Relaxed structures from a DFT study of these cases:
- a Ga vacancy with added H near the interface of amorphous HfO2 on amorphous InGaZnO4
- a Ga vacancy near the interface of amorphous HfO2 on amorphous InGaZnO4

They can include metastable forms and reference structures, such as a clean host or a free molecule. Learned potentials proposed many of the starting structures, and made any amorphous part.

A periodic cell (Ga19Hf40In20O160Zn20, charge +1, net moment 2 μB), relaxed in r2SCAN:
259
Lattice="11 0 0 0 11 0 0 0 26.3517" pbc="T T T"
O 7.953 1.09 0.086
O 6.05 8.464 0.13
In 1.669 9.402 0.287
O 4.345 5.782 0.363
O 5.18 0.205 0.464
O 3.4 8.359 0.642
Ga 0.794 4.37 0.728
O 10.274 5.598 0.787
Zn 5.103 2.137 1.045
In 9.64 2.105 1.006
O 0.12 7.978 1.221
O 7.62 9.899 1.53
Zn 6.816 7.422 1.61
O 7.118 5.417 1.691
In 4.83 9.669 1.785
In 9.662 9.534 1.944
Zn 7.226 0.719 1.95
In 1.886 1.112 1.986
O 0.633 2.825 1.967
O 1.734 5.436 1.982
O 0.749 10.324 1.954
Ga 8.958 5.548 2.149
In 3.565 6.648 2.079
O 6.66 2.529 2.196
O 3.623 2.264 2.337
O 8.595 7.468 2.369
O 9.166 3.714 2.622
Ga 0.618 6.847 2.622
O 9.159 0.907 2.78
O 5.209 7.847 2.772
O 3.261 10.592 2.852
Zn 2.983 3.946 2.978
Zn 6.176 4.223 3.028
O 5.914 0.072 3.234
O 2.016 7.861 3.208
O 4.516 5.096 3.353
O 10.317 5.974 3.626
Ga 1.781 9.691 3.63
In 10.955 3.859 3.8
Zn 4.229 1.049 3.901
Zn 8.211 2.431 3.911
O 10.076 9.272 3.996
O 1.189 0.581 4.2
O 1.822 4.051 4.501
In 8.817 7.616 4.581
In 5.437 7.161 4.727
In 10.147 0.25 4.769
O 7.206 6.009 4.837
Ga 6.67 10.418 4.79
O 6.689 3.217 4.882
O 6.981 8.663 4.926
O 10.034 2.522 5.132
O 3.505 6.499 5.294
O 8.069 0.477 5.439
O 2.411 9.514 5.373
O 3.639 2.205 5.524
O 5.198 0.059 5.732
In 3.281 4.462 5.871
Ga 6.971 4.623 6.044
Zn 5.447 2.075 6.138
In 2.02 0.556 6.183
Ga 2.789 7.921 6.196
O 9.624 7.529 6.49
O 4.648 8.285 6.708
O 0.043 10.646 6.686
Ga 10.575 3.062 6.843
O 5.322 4.899 6.919
O 10.987 4.812 7.015
Ga 4.726 10.055 7.214
Ga 7.962 0.849 7.284
O 8.24 4.697 7.342
Zn 10.971 8.746 7.271
O 1.012 1.997 7.485
Ga 9.555 5.989 7.468
O 1.582 7.623 7.495
O 6.65 2.109 7.604
Zn 5.567 6.899 7.681
O 3.067 10.596 7.811
O 9.317 2.137 7.856
O 2.797 4.582 7.893
O 6.078 10.464 8.329
O 8.76 10.545 8.268
Zn 1.25 5.881 8.361
O 7.194 7.222 8.629
In 10.646 0.565 8.701
Zn 2.185 2.88 8.723
Ga 4.64 4.378 8.746
O 4.149 2.575 9.03
In 7.961 3.396 9.068
O 10.291 6.456 9.064
Zn 5.61 1.21 9.228
O 4.525 6.287 9.208
In 7.486 9.172 9.193
O 0.385 9.527 9.295
Ga 2.229 9.99 9.369
O 6.24 4.435 9.805
O 1.868 0.567 10.19
O 3.337 8.796 10.215
O 7.128 1.869 10.319
O 1.894 5.966 10.292
O 10.076 1.381 10.547
In 6.364 6.438 10.504
Ga 3.351 6.981 10.453
O 1.684 3.07 10.594
O 9.049 4.269 10.595
O 4.815 0.334 10.818
Ga 9.721 6.058 10.76
O 6.187 8.66 10.944
O 8.789 9.56 10.854
Ga 10.645 9.178 11.014
In 3.379 1.773 11.13
In 8.372 0.629 11.407
Ga 4.66 9.64 11.364
Ga 1.515 4.623 11.476
O 8.096 6.649 11.635
O 10.665 7.496 11.642
Zn 0.626 1.099 11.721
Zn 6.45 3.072 11.796
O 4.547 3.272 11.877
O 4.473 6.466 11.89
O 10.901 5.143 12.146
O 0.135 10.325 12.337
In 9.614 3.493 12.498
In 7.825 8.67 12.613
Ga 4.288 4.851 12.814
O 8.031 2.225 12.901
O 3.932 9.321 12.982
O 2.457 4.368 13.068
O 7.555 10.701 13.112
O 2.779 1.138 13.188
O 0.301 2.45 13.177
O 6.185 4.499 13.297
O 1.754 6.881 13.421
Zn 7.396 5.99 13.63
Zn 4.716 7.702 13.649
Hf 10.603 6.682 13.655
O 9.101 5.103 13.912
O 6.604 7.668 13.891
O 9.528 8.313 13.916
Hf 2.071 2.665 14.132
Zn 10.596 9.947 14.137
Zn 2.998 10.406 14.254
O 1.379 7.673 14.426
Hf 7.755 0.975 14.66
O 4.316 5.6 14.651
O 9.52 0.194 15.245
O 6.199 2.263 15.196
O 1.231 10.224 15.225
Hf 5.614 4.173 15.293
O 9.018 2.653 15.564
O 3.701 2.881 15.564
O 4.396 8.049 15.557
O 10.512 6.065 15.679
O 1.14 2.246 15.908
O 7.169 5.335 15.865
O 6.568 10.838 15.897
Hf 9.118 4.594 16.006
O 3.99 10.663 15.977
O 2.068 5.2 16.202
Hf 4.887 1.311 16.482
Hf 3.715 6.407 16.495
Hf 10.387 1.464 16.56
Hf 5.635 9.2 16.643
O 7.286 8.043 17.044
Hf 1.122 9.511 17.022
O 5.011 4.741 17.214
O 10.888 4.137 17.322
O 2.228 7.701 17.253
O 10.617 8.118 17.265
Hf 2.076 3.416 17.367
Hf 0.618 6.257 17.352
O 10.634 10.747 17.72
O 8.407 4.743 17.908
Hf 6.81 6.116 18.014
O 4.852 7.362 17.966
O 6.044 1.624 18.088
O 3.601 2.253 18.125
O 9.39 1.978 18.228
Hf 8.887 8.725 18.189
O 2.376 10.335 18.308
O 5.182 9.953 18.531
O 8.001 10.47 18.597
O 1.125 2.207 18.72
O 2.175 5.151 18.666
Hf 3.544 8.62 19.144
Hf 5.262 3.294 19.197
Hf 9.985 3.761 19.192
O 10.639 6.017 19.213
O 8.13 7.169 19.235
Hf 9.696 0.429 19.591
Hf 2.588 0.939 19.65
O 5.905 5.265 19.602
Hf 6.374 0.314 19.769
O 1.671 7.893 19.796
O 9.989 9.108 19.916
O 4.581 1.37 20.338
O 6.841 2.569 20.252
O 8.705 4.708 20.431
Hf 1.393 5.819 20.389
O 0.572 0.219 20.565
O 9.772 2.216 20.67
O 4.308 7.673 20.719
O 3.075 10.041 20.652
O 4.158 3.892 20.774
O 0.435 4.099 20.787
O 8.154 0.228 20.948
Hf 9.262 6.584 20.899
Hf 0.742 9.212 21.097
O 2.299 2.031 21.41
O 6.03 9.964 21.457
Hf 4.672 5.769 21.587
O 0.114 7.043 21.73
Hf 7.627 3.623 21.761
Hf 0.396 2.286 21.871
O 8.012 7.823 21.869
O 2.562 6 21.993
O 6.514 5.272 22.224
Hf 4.146 2.393 22.324
Hf 4.21 9.311 22.295
Hf 7.944 9.785 22.368
O 2.08 8.754 22.623
O 10.123 9.581 22.576
O 8.908 5.514 22.79
O 4.099 0.319 22.855
O 6.208 2.517 22.922
O 5.095 7.434 23.113
O 8.835 2.825 23.207
O 4.157 4.346 23.194
Hf 1.523 7.016 23.438
O 0.606 0.841 23.469
O 0.451 3.429 23.543
Hf 7.246 6.747 23.554
O 8.532 0.121 24.024
O 7.239 8.802 24.087
O 3.246 2.191 24.303
Hf 9.706 4.429 24.339
Hf 10.42 10.441 24.4
Hf 7.387 2.001 24.515
O 4.004 9.355 24.506
O 6.15 0.358 24.585
O 0.09 6.054 24.567
O 2.941 6.408 24.68
Hf 4.144 0.326 24.897
O 5.912 5.899 24.89
O 0.617 8.665 24.93
Hf 1.196 2.089 25.017
Hf 3.927 4.393 25.159
O 8.518 6.454 25.165
Hf 4.584 7.469 25.277
O 8.126 3.703 25.446
O 5.454 3.146 25.782
Hf 7.288 10.043 25.752
O 10.673 3.316 25.925
Hf 10.16 7.3 25.861
O 9.289 9.271 25.927
O 10.831 0.771 25.961
O 2.197 3.743 26.032
O 2.402 0.452 26.162
Zn 6.713 4.752 26.271

A periodic cell (Ga19Hf40In20O160Zn20, charge -1), relaxed in r2SCAN:
259
Lattice="11 0 0 0 11 0 0 0 26.3517" pbc="T T T"
O 7.978 1.134 0
O 6.046 8.487 0.089
O 4.362 5.802 0.327
In 1.668 9.436 0.272
O 5.188 0.22 0.45
O 3.401 8.387 0.613
Ga 0.795 4.369 0.706
O 10.304 5.621 0.791
Zn 5.159 2.14 1.04
In 9.649 2.075 0.968
O 0.111 7.999 1.212
O 7.676 9.852 1.463
O 7.149 5.464 1.619
Zn 6.866 7.491 1.578
In 4.851 9.684 1.776
O 0.643 2.82 1.941
O 0.748 10.336 1.948
Zn 7.263 0.688 1.983
In 1.91 1.121 1.973
O 1.759 5.427 1.965
In 3.572 6.681 2.019
In 9.661 9.524 1.972
Ga 8.967 5.55 2.136
O 3.636 2.295 2.33
O 6.64 2.532 2.265
O 8.616 7.445 2.428
O 9.172 3.716 2.601
Ga 0.622 6.834 2.592
O 9.204 0.908 2.764
O 5.223 7.849 2.75
O 3.253 10.599 2.825
Zn 6.173 4.261 2.913
Zn 3.018 3.985 2.99
O 2.024 7.852 3.18
O 4.554 5.158 3.32
O 5.879 10.996 3.269
O 10.36 5.947 3.629
Ga 1.793 9.682 3.616
Zn 8.134 2.445 3.824
In 10.969 3.836 3.772
Zn 4.273 1.066 3.852
O 10.088 9.254 4.022
O 1.204 0.557 4.205
O 1.841 4.024 4.509
In 8.823 7.578 4.604
In 10.148 0.261 4.728
In 5.437 7.052 4.671
Ga 6.643 10.342 4.803
O 7.221 5.934 4.876
O 6.966 8.584 4.949
O 6.705 3.138 4.974
O 10.084 2.514 5.127
O 3.514 6.42 5.332
O 8.068 0.435 5.379
O 2.425 9.463 5.361
O 3.648 2.136 5.524
O 5.254 10.995 5.847
In 3.267 4.388 5.933
Ga 6.989 4.554 6.098
In 2.048 0.519 6.171
Zn 5.461 2.006 6.157
Ga 2.805 7.872 6.196
O 9.623 7.467 6.518
O 4.634 8.222 6.744
O 0.056 10.588 6.653
Ga 10.625 3.04 6.833
O 5.325 4.817 6.969
O 10.983 4.787 7.108
Ga 7.969 0.862 7.197
Zn 10.993 8.687 7.217
Ga 4.705 9.983 7.281
O 8.238 4.651 7.426
O 1.038 1.952 7.499
O 1.587 7.572 7.496
Ga 9.53 5.963 7.557
O 6.63 2.017 7.666
Zn 5.55 6.823 7.691
O 9.316 2.106 7.774
O 3.026 10.547 7.822
O 2.798 4.511 7.947
O 8.686 10.488 8.153
Zn 1.26 5.838 8.402
O 5.93 10.316 8.537
In 10.587 0.469 8.588
O 7.209 7.137 8.609
Zn 2.195 2.81 8.79
Ga 4.689 4.285 8.8
O 4.16 2.507 9.096
O 10.306 6.468 9.129
In 8.078 3.31 9.156
In 7.48 9.1 9.151
Zn 5.663 1.145 9.301
O 4.568 6.184 9.259
O 0.368 9.511 9.318
Ga 2.216 9.928 9.384
O 6.313 4.346 9.861
O 3.366 8.71 10.153
O 1.941 0.448 10.326
O 1.917 5.872 10.337
O 10.068 1.395 10.354
O 7.207 1.8 10.361
In 6.43 6.356 10.515
Ga 3.377 6.9 10.484
O 1.672 2.993 10.666
O 9.166 4.263 10.665
O 8.748 9.489 10.793
O 4.898 0.306 10.937
Ga 9.814 6.084 10.856
O 6.195 8.528 10.944
Ga 10.601 9.211 11.039
In 3.41 1.687 11.22
Ga 4.7 9.569 11.293
In 8.518 0.575 11.456
Zn 0.579 1.211 11.595
Ga 1.517 4.555 11.561
O 8.156 6.626 11.665
O 10.8 7.559 11.714
Zn 6.458 3.004 11.801
O 4.559 3.235 11.89
O 4.46 6.387 11.94
O 10.966 5.215 12.29
O 10.686 10.553 12.31
In 9.564 3.563 12.635
In 7.788 8.631 12.599
O 8.032 2.178 12.912
Ga 4.3 4.777 12.875
O 3.931 9.208 12.883
O 7.432 10.663 13.037
O 0.246 2.455 13.137
O 2.719 1.056 13.206
O 2.461 4.295 13.155
O 6.2 4.439 13.358
Zn 4.72 7.652 13.65
Zn 7.389 5.955 13.741
Hf 10.679 6.783 13.775
O 6.608 7.638 13.931
O 9.488 8.313 13.922
O 9.112 5.125 13.996
Zn 2.963 10.268 14.112
Hf 1.979 2.568 14.188
Zn 10.493 9.997 14.166
O 1.534 7.41 14.414
Hf 7.544 0.925 14.599
O 4.353 5.578 14.694
O 1.367 8.864 14.665
O 6.021 2.186 15.196
O 0.687 0.033 15.385
O 9.092 0.003 15.367
Hf 5.6 4.116 15.374
O 8.982 2.621 15.49
O 3.58 2.846 15.587
O 4.441 8.103 15.555
O 6.157 10.763 15.731
O 10.433 6.143 15.767
O 0.935 2.517 15.928
O 7.173 5.263 15.934
O 3.336 10.751 15.973
Hf 9.171 4.541 16.062
O 2.081 5.286 16.238
Hf 10.312 1.276 16.385
Hf 4.649 1.177 16.456
Hf 3.74 6.442 16.49
Hf 5.8 9.027 16.675
Hf 1.297 9.706 16.772
O 7.475 8.016 16.963
O 10.804 8.259 17.18
O 4.948 4.639 17.26
O 2.382 7.807 17.298
Hf 2.018 3.487 17.375
O 10.935 4.306 17.393
Hf 0.672 6.383 17.353
O 10.622 10.703 17.755
O 8.433 4.673 17.947
O 5.01 7.315 17.916
O 5.936 1.579 17.998
O 3.513 2.211 18.108
Hf 6.902 6.093 18.062
Hf 9.056 8.788 18.125
O 9.491 1.998 18.151
O 5.158 9.947 18.424
O 2.306 10.369 18.363
O 8.008 10.464 18.516
O 2.233 5.217 18.688
O 1.118 2.352 18.846
Hf 5.223 3.274 19.123
Hf 3.518 8.65 19.096
Hf 10.04 3.773 19.178
O 10.681 6.117 19.218
O 8.201 7.202 19.175
Hf 9.719 0.484 19.526
Hf 2.55 0.987 19.648
O 5.967 5.228 19.599
Hf 6.375 0.329 19.695
O 1.692 7.901 19.807
O 10.003 9.059 19.923
O 6.853 2.547 20.139
O 4.575 1.38 20.304
O 8.762 4.753 20.441
Hf 1.421 5.851 20.391
O 0.556 0.254 20.558
O 9.76 2.245 20.638
O 4.326 7.666 20.645
O 3.08 10.043 20.631
O 4.176 3.897 20.741
O 0.433 4.154 20.821
O 8.155 0.234 20.869
Hf 9.308 6.648 20.871
Hf 0.769 9.235 21.068
O 2.302 2.047 21.438
O 6.031 9.986 21.387
Hf 4.699 5.781 21.557
Hf 7.62 3.615 21.659
O 0.149 7.084 21.747
Hf 0.388 2.317 21.848
O 7.994 7.853 21.812
O 2.599 6.031 21.992
O 6.547 5.277 22.2
Hf 4.164 2.403 22.299
Hf 4.226 9.327 22.255
Hf 7.95 9.809 22.308
O 10.134 9.588 22.541
O 2.102 8.789 22.608
O 4.123 0.33 22.831
O 8.955 5.615 22.791
O 6.234 2.508 22.85
O 8.867 2.868 23.111
O 5.104 7.452 23.062
O 4.185 4.351 23.17
O 0.613 0.866 23.441
Hf 1.543 7.052 23.427
O 0.473 3.446 23.531
Hf 7.277 6.776 23.521
O 8.558 0.159 23.942
O 7.248 8.839 24.039
O 3.267 2.199 24.289
Hf 9.727 4.452 24.274
Hf 10.429 10.447 24.354
Hf 7.444 2.001 24.452
O 4.024 9.372 24.472
O 6.17 0.387 24.566
O 0.117 6.068 24.559
O 2.959 6.423 24.661
O 5.93 5.935 24.846
Hf 4.171 0.34 24.878
O 0.651 8.677 24.907
Hf 1.21 2.096 24.994
Hf 3.933 4.409 25.136
O 8.523 6.503 25.167
Hf 4.607 7.493 25.238
O 8.125 3.745 25.337
Hf 7.324 10.065 25.741
O 5.452 3.19 25.79
Hf 10.18 7.32 25.834
O 9.315 9.283 25.83
O 10.862 0.766 25.93
O 10.666 3.324 25.902
O 2.198 3.758 26.003
O 2.423 0.469 26.149
Zn 6.737 4.782 26.215

A periodic cell (Ga19Hf40In20O160Zn20, charge -2, net moment 1 μB), relaxed in r2SCAN:
259
Lattice="11 0 0 0 11 0 0 0 26.3517" pbc="T T T"
O 7.852 1.055 0.063
O 6.007 8.378 0.118
In 1.677 9.298 0.262
O 4.333 5.684 0.437
O 5.146 0.084 0.456
Ga 0.799 4.325 0.704
O 3.4 8.257 0.662
In 9.53 2.101 0.93
O 10.287 5.553 0.854
Zn 5.176 2.015 1.019
O 0.155 7.926 1.146
O 7.561 9.793 1.538
Zn 6.904 7.452 1.602
O 7.114 5.394 1.707
In 4.831 9.57 1.821
In 1.827 1.049 1.894
In 9.632 9.532 1.881
O 0.691 10.283 1.857
O 0.659 2.826 1.964
O 1.772 5.362 1.978
Zn 7.222 0.604 2.102
O 3.591 2.184 2.209
Ga 8.938 5.503 2.235
In 3.587 6.597 2.179
O 8.707 7.44 2.311
O 6.559 2.421 2.371
Ga 0.617 6.78 2.526
O 9.211 0.844 2.681
O 9.16 3.654 2.658
O 3.169 10.49 2.745
O 5.291 7.746 2.796
Zn 2.921 3.8 2.933
Zn 6.141 4.199 2.993
O 1.964 7.843 3.133
O 5.783 10.869 3.433
O 4.448 4.94 3.504
O 10.397 5.926 3.639
Ga 1.644 9.655 3.574
Zn 4.161 0.949 3.739
In 0.039 3.831 3.787
Zn 8.111 2.434 3.89
O 10.225 9.286 3.928
O 1.169 0.636 4.087
O 1.923 4.043 4.583
O 7.569 6.011 4.564
In 9.04 7.619 4.561
In 10.155 0.332 4.655
In 5.684 7.206 4.781
Ga 6.731 10.408 4.923
O 6.696 3.299 5.012
O 7.193 8.674 5.004
O 3.574 6.869 5.064
O 8.106 0.706 5.244
O 10.146 2.652 5.217
O 2.276 9.582 5.335
O 3.677 1.782 5.408
In 3.538 4.857 5.61
Ga 7.174 4.821 5.924
In 1.995 0.584 6.134
Zn 5.372 2.172 6.111
Ga 2.917 8.127 6.203
O 5.875 0.145 6.388
O 5.546 5.606 6.357
O 9.832 7.551 6.494
O 10.978 10.703 6.534
O 4.695 8.57 6.747
Ga 10.617 3.149 6.944
Ga 7.702 1.055 7.107
Zn 0.15 8.8 7.262
O 8.263 4.906 7.394
O 0.016 4.861 7.454
O 1.74 7.582 7.489
O 0.98 1.999 7.582
O 3.134 4.549 7.631
Ga 4.758 10.201 7.619
O 6.464 2.346 7.723
Ga 9.628 6.163 7.655
Zn 5.525 7.076 7.68
O 9.174 2.26 7.769
O 3.004 10.724 7.842
O 8.483 10.674 8.011
Zn 1.636 5.753 8.194
In 10.393 0.517 8.465
O 7.148 7.393 8.626
Zn 2.128 2.346 9.047
In 7.866 3.55 9.015
O 5.84 10.564 9.036
O 0.358 9.748 9.087
Ga 4.209 4.648 9.209
O 4.459 6.548 9.189
In 7.587 9.284 9.229
O 9.975 6.819 9.3
Zn 5.607 1.508 9.459
Ga 2.206 9.894 9.511
O 3.977 2.789 9.571
O 6.08 4.577 9.901
O 3.841 9.043 9.878
O 2.483 5.476 10.182
O 2.194 0.592 10.315
O 10.106 1.317 10.37
O 7.252 2.055 10.368
In 6.272 6.664 10.468
Ga 3.178 7.314 10.504
O 1.61 8.308 10.707
O 9.066 9.557 10.746
O 8.958 4.139 10.807
Ga 9.521 5.916 10.796
O 1.393 2.947 10.854
O 6.444 8.836 11.071
Ga 10.904 8.953 11.066
Ga 4.947 9.97 11.09
O 5.138 0.783 11.302
In 8.457 0.692 11.405
Zn 0.689 1.153 11.462
In 3.478 1.926 11.508
Ga 1.572 4.65 11.625
O 8.017 6.616 11.618
O 0.087 5.783 11.726
Zn 6.931 3.411 11.794
O 4.538 6.811 11.836
O 0.291 10.42 12.192
O 3.221 3.878 12.544
In 8.164 8.652 12.529
In 9.913 3.443 12.741
O 10.257 8.035 12.72
O 4.155 9.569 12.738
O 8.191 2.248 12.946
Ga 4.232 5.364 12.911
O 6.002 4.517 13.071
O 7.818 10.675 13.101
O 0.242 1.837 13.251
O 2.87 1.247 13.384
O 2.269 6.437 13.43
O 0.798 4.314 13.493
Zn 5.208 8.191 13.454
Zn 7.467 5.911 13.601
O 9.226 5.086 13.824
Hf 0.228 6.511 13.774
O 6.96 7.734 13.914
Zn 10.964 10.865 13.992
Hf 2.018 2.835 14.2
Zn 3.543 10.602 14.173
Hf 7.814 0.984 14.686
O 4.416 5.692 14.716
O 6.176 2.297 15.117
O 1.151 8.019 15.073
O 9.474 0.09 15.303
O 4.43 8.323 15.299
Hf 5.563 4.197 15.37
Hf 2.91 6.967 15.37
O 9.143 2.572 15.576
O 3.628 2.992 15.644
O 7.219 5.275 15.639
O 1 10.893 15.609
O 10.51 6.019 15.695
O 1.013 2.524 15.846
O 6.537 10.856 15.869
Hf 9.142 4.543 15.976
O 3.934 10.793 16.013
O 2.066 5.258 16.16
Hf 4.939 1.362 16.504
Hf 10.556 1.295 16.623
Hf 5.679 9.137 16.685
Hf 1.004 9.378 16.862
O 7.354 8.052 16.953
O 2.296 7.683 17.296
Hf 2.091 3.422 17.361
O 10.896 4.165 17.424
O 5.476 4.258 17.365
Hf 0.625 6.211 17.419
O 10.568 7.985 17.358
O 8.364 4.719 17.837
O 4.97 7.39 17.834
O 10.455 10.505 17.832
Hf 6.618 6.101 18.045
O 6.04 1.479 18.14
O 9.403 1.915 18.21
O 3.606 2.239 18.16
Hf 8.864 8.66 18.208
O 2.268 10.139 18.242
O 1.131 1.859 18.385
O 5.099 9.889 18.544
O 2.099 5.036 18.698
O 7.92 10.373 18.665
Hf 3.472 8.452 18.999
Hf 5.267 3.22 19.203
Hf 9.811 3.779 19.166
O 7.985 7.112 19.215
O 10.57 5.951 19.27
Hf 2.552 0.775 19.54
Hf 9.571 0.417 19.578
O 5.755 5.306 19.672
Hf 6.282 0.186 19.805
O 1.604 7.733 19.782
O 9.879 8.723 20.046
O 6.848 2.546 20.248
O 4.546 1.256 20.345
O 8.597 4.735 20.442
Hf 1.323 5.698 20.423
O 0.422 0.105 20.528
O 2.956 9.917 20.588
O 9.657 2.19 20.681
O 0.392 3.941 20.696
O 4.218 7.578 20.669
O 4.114 3.799 20.781
Hf 9.203 6.644 20.857
O 8.077 0.154 20.988
Hf 0.696 9.082 21.051
O 2.227 1.902 21.286
O 5.954 9.855 21.475
Hf 4.622 5.697 21.562
Hf 0.338 2.17 21.811
Hf 7.586 3.579 21.782
O 0.078 6.92 21.788
O 7.898 7.759 21.901
O 2.51 5.9 22.016
Hf 4.119 9.193 22.234
Hf 4.083 2.296 22.285
O 6.446 5.193 22.261
Hf 7.876 9.724 22.413
O 2.01 8.66 22.599
O 10.042 9.498 22.591
O 4.002 0.201 22.823
O 8.849 5.458 22.817
O 6.129 2.433 22.89
O 5.03 7.356 23.098
O 4.095 4.249 23.201
O 8.733 2.773 23.264
O 0.565 0.755 23.434
O 0.377 3.337 23.485
Hf 1.475 6.931 23.453
Hf 7.188 6.676 23.561
O 8.473 0.047 24.041
O 7.186 8.726 24.129
O 3.198 2.087 24.269
Hf 9.648 4.364 24.338
Hf 10.366 10.374 24.389
O 3.911 9.247 24.498
O 6.079 0.283 24.563
Hf 7.279 1.962 24.558
O 0.042 5.974 24.596
O 2.898 6.317 24.716
Hf 4.08 0.22 24.857
O 5.833 5.804 24.89
O 0.569 8.589 24.908
Hf 1.148 2.031 24.967
Hf 3.932 4.323 25.159
O 8.453 6.362 25.205
Hf 4.535 7.399 25.303
O 8.127 3.631 25.535
O 5.482 3.046 25.748
Hf 7.228 10.006 25.792
O 10.764 0.763 25.918
O 10.67 3.29 25.912
Hf 10.108 7.234 25.874
O 9.255 9.219 25.933
O 2.182 3.669 25.991
O 2.34 0.362 26.104
Zn 6.725 4.758 26.282
